First-principles data

Formula & Space group & System & Method & Calculated Eg [eV] \\
\hline
MoCo3Al2 & P4/mmm & (101) surface, 5.2 Å film & BLYP & 0.0 \\